Computed values

wurtzite GaN (space group #186), platinum dopant on a gallium site, charge +2, spin 1/2, about Cs symmetry, nucleus: Ga with 4 N at 1.92 to 2.01 Å, 3.28 Å from the atom with the most spin, mean of 2 alike
functional: HSE06
remark: the isotropic part lacks core polarization
isotropic ⁶⁹Ga hyperfine coupling a: 14.4 MHz
axial ⁶⁹Ga hyperfine coupling b (A∥ = a + 2b): 2.69 MHz